According to PET-OMat-S (machine-learned potential), monoclinic AgInSn [No. 8] has a compression modulus of 47 GPa.
At the SevenNet-0 (machine-learned potential) level, a neutral missing Ag atom (6-fold site) in trigonal Ag5Pb2O6 [No. 162] (26-atom cell, from the pure elements) shows a ΔE_f of 0.49 eV.
At the PBE+D3 level, the (010) surface of SnGeO4 [Cmmm] (13.1 Å film) shows an E_vac − E_CBM of 6.40 eV.
According to SCAN, a neutral native Cu interstitial in hexagonal SrCuP [No. 194] (24-atom cell) has an electronic density of states near the Fermi level (within about 0.4 eV) of 0.191 states/eV per atom.
According to GGA-PBE, a slab cut parallel to the (0001) plane of Mg3Sn (about 10 Å thick, with Cd for the outermost Mg) (remark: doubtful) has an electronic density of states near the Fermi level (within about 0.2 eV) of 0.344 states/eV per atom.
According to GGA-PBEsol, a neutral Se antisite on the Li site in chalcopyrite lithium indium diselenide (32-atom cell) (remark: doubtful) has a total spin magnetic moment of the cell of 0.333 Bohr magnetons and a largest on-site spin moment of 0.108 Bohr magnetons.
According to HSE06@PBE, a two-dimensional (2D) nanosheet of monoclinic ordered Sb2Se1.5Te1.5 [No. 8] (1 layer) has a calculated lowest direct bandgap of 1.223 eV.
According to PBE+D3(BJ), BC2As [Pmm2] (under +1% of biaxial strain in the (100) plane) has an electronic density of states near the Fermi level (within about 0.4 eV) of 0.025 states/eV per atom.
According to GGA-PBEsol, the trigonal lutetium fluoride(10-10) surface [No. 164] (13.4 Å film) has an E_vac − E_CBM of 2.15 eV.
According to MACE-MPA-0 (machine-learned potential), a neutral native O interstitial in rhombohedral Mg2TiGeO6 [No. 146] (40-atom cell, from the pure elements) has a ΔE_f of 1.88 eV.
At the r²SCAN level, tetragonal ordered Mg2Si0.5Ge0.5 [No. 123] shows a volume per atom of 21.3 Å³ per atom.
At the rigid-ion Morse (force field) level, the (11-20) surface of MgZnO2 [P3m1] (8.2 Å film) shows a surface formation energy of 1.27 J m-2.